{"formula": "rocksalt neptunium nitride", "xc": "r2SCAN", "net spin moment [μB/atom]": 1.64, "experiment": "saturation moment per atom = 0.7 μB (NaCl type)"}
{"formula": "BaSr3Po4", "sg": "Pm-3m, no. 221", "xc": "WC", "theoretical band-gap energy [eV]": 1.46}
{"formula": "TaW3S4Se4", "sg": "Cm, no. 8", "case": "point defect Sb_{Se} (site 4 of 4), 1/8 substitution", "xc": "GFN1-xTB (tight binding)", "N(E) within ~0.4 eV of E_F [states/eV per atom]": 0.237}
{"formula": "CoO8Cl2", "sg": "R-3, no. 148", "xc": "r2SCAN+rVV10", "net spin moment [μB/atom]": 0.27}
{"formula": "In3PAsSb", "sg": "Pm, no. 6", "case": "point defect Te_{As} (site 1 of 2), 1/4 substitution", "xc": "r2SCAN", "theoretical HOMO-LUMO energy gap ΔE_HL [eV]": 0.000}
{"formula": "hafnium gold zinc carbide Hf4AuZnC2", "sg": "P-6m2, no. 187", "case": "point defect B_{C}, 1/8 substitution", "xc": "HSE06", "N(E) within ~0.4 eV of E_F [states/eV per atom]": 0.455}
{"formula": "barium tantalum titanium oxide Ba3Ta2TiO9", "sg": "P-3m1, no. 164", "xc": "PBEsol", "N(E) within ~0.4 eV of E_F [states/eV per atom]": 0.236}
{"formula": "intermetallic FeCo3Pd3", "sg": "Imm2, no. 44", "xc": "PET-OMat-S (machine-learned potential)", "remark": "without LO-TO splitting", "maximum zone-center phonon frequency (no LO-TO splitting) [cm-1]": 241}
{"formula": "Sb2Se2Te", "sg": "R-3m, no. 166", "case": "point defect Pd_{Sb}, 1/14 substitution", "xc": "r2SCAN+rVV10", "unit-cell parameter a [Å]": 4.085, "c-axis length [Å]": 29.37, "average bond length at the dopant site (6 nearest neighbors) [Å]": 2.733, "relative change in volume per atom [%]": -2.829}
{"formula": "intermetallic MgY2(110)", "sg": "P4/mmm, no. 123", "case": "slab thickness = 7.8 Å", "xc": "WC", "theoretical band-gap energy [eV]": 0.00}
{"formula": "AlSCl", "case": "neutral point defect Vac_{S} in a sheet, 36-atom cell, chemical potentials of the pure elements", "xc": "HSE06", "remark": "doubtful: it includes the strain energy of another functional's geometry", "energy of formation [eV]": 4.33}
{"formula": "In3AlN3P(11-20)", "sg": "P3m1, no. 156", "case": "slab thickness = 8.9 Å", "xc": "MS-PBEl", "ionization potential [eV]": 4.66}
{"formula": "intermetallic Fe3Pt4Cu", "sg": "P4/mmm, no. 123", "case": "point defect Mn_{Fe} (site 2 of 2), 16.7% Mn doping", "xc": "rMS-RPBEl", "N(E) within ~0.4 eV of E_F [states/eV per atom]": 0.735, "spin polarization ratio near the Fermi energy [%]": -17.27, "net spin magnetic moment per cell [μB]": 20.89, "maximum atom-resolved spin moment [μB]": 3.608}
{"formula": "intermetallic CoPdNi2(110)", "sg": "P4/mmm, no. 123", "case": "slab thickness = 9.1 Å", "xc": "PBEsol", "theoretical band-gap energy [eV]": 0.00}
{"formula": "LiFePb2O6", "sg": "C2/c", "xc": "r2SCAN", "remark": "not the ground state", "minimum nearest-neighbour distance [Å]": 1.913}
{"formula": "AgCuAu2Sn2", "sg": "Cmme", "case": "(110) surface, 10.6 Å film", "xc": "PBEsol", "work function [eV]": 4.44}
{"formula": "MgGaAlSe3Te", "sg": "P1, no. 1", "xc": "DSH", "theoretical band-gap energy [eV]": 3.15}
{"formula": "In4GaAl2N7", "sg": "Cm", "case": "Sn substituting for In (site 1 of 4), 1 in 8", "xc": "r2SCAN", "unit-cell parameter a [Å]": 14.65, "unit cell dimension b [Å]": 3.344, "c-axis length [Å]": 8.268, "average bond length at the dopant site (4 nearest neighbors) [Å]": 2.092, "relative change in volume per atom [%]": 0.646}
{"formula": "strontium calcium gold nitride SrCaAuN", "sg": "Cmcm, no. 63", "case": "(110) surface plane, slab thickness = 10.8 Å", "xc": "HSE06", "theoretical band-gap energy [eV]": 0.45}
{"formula": "titanium vanadium carbide Ti2V2C3", "sg": "C2/m, no. 12", "case": "(010) surface plane, slab thickness = 4.5 Å", "xc": "HISS", "theoretical band-gap energy [eV]": 0.00}
{"formula": "intermetallic TaRh8(110)", "sg": "I4/mmm, no. 139", "case": "slab thickness = 11.4 Å", "xc": "N12", "remark": "doubtful: it includes the strain energy of another functional's geometry", "E_surf [J/m^2]": 2.40}
{"formula": "MgAl2O4", "sg": "Cmcm", "case": "Na substituting for Mg, 1 in 6", "xc": "PBEsol", "remark": "doubtful: the moment doesn't fit the electron count, so bands are partly filled on this k-mesh", "net spin magnetic moment per cell [μB]": 0.837, "maximum atom-resolved spin moment [μB]": 0.203}
{"formula": "Ni6In2N", "sg": "Fm-3m", "case": "neutral N vacancy, 36-atom cell", "xc": "PBEsol+DMFT", "largest long-lived d-shell local moment in the paramagnetic state [μB]": 0.140, "largest equal-time local magnetic moment of any d shell [μB]": 1.029}
{"formula": "strontium gold indium silicide Sr2Au4InSi3", "sg": "P-4m2, no. 115", "xc": "SCAN", "remark": "doubtful: it includes the strain energy of another functional's geometry", "ΔE_f [eV/atom]": -0.64}
{"formula": "intermetallic Li2BeSn", "sg": "F-43m, no. 216", "xc": "TM", "V/N [Å^3/atom]": 14.3}
{"formula": "α-UB2C(001)", "case": "slab thickness = 12.2 Å", "xc": "HSE06", "theoretical band-gap energy [eV]": 0.00, "experiment": "bulk UB2C (β, rhombohedral, R-3m): band gap = 0 eV (a metal, no gap)"}
{"formula": "Nb2WCN2", "sg": "P-6m2", "xc": "HSE06", "remark": "doubtful: it includes the strain energy of another functional's geometry", "ΔE_f [eV/atom]": -0.69}
{"formula": "Y4PdCu2Zn", "case": "(11-20) film, about 7 Å thick ({110} on the underlying cubic axes), with Au for the outermost Cu", "xc": "LDA", "work function [eV]": 3.02}
{"formula": "Sr2MoAlO6", "sg": "Fm-3m", "case": "neutral Al vacancy, 40-atom cell", "xc": "r2SCAN", "average outward displacement of the defect's nearest neighbors [Å]": 0.130, "maximum displacement of a host atom from its unrelaxed position [Å]": 0.130}
{"formula": "Ti2TaCo8Al", "sg": "Pmm2", "case": "V substituting for Ti (next to 2 Al, 12 Co and 2 Ti), 1 in 4", "xc": "MACE-MPA-0 (machine-learned potential)", "ΔE_sub [eV]": 1.01}
{"formula": "BaPtAl2", "sg": "Cmcm", "case": "(001) surface, 7.3 Å film", "xc": "HSE12s", "work function [eV]": 3.30}
{"formula": "cesium potassium iridium hydride Cs2KIrH6", "sg": "Fm-3m, no. 225", "case": "(110) surface plane, slab thickness = 12.4 Å", "xc": "LDA", "remark": "doubtful: it includes the strain energy of another functional's geometry", "E_surf [J/m^2]": 0.38}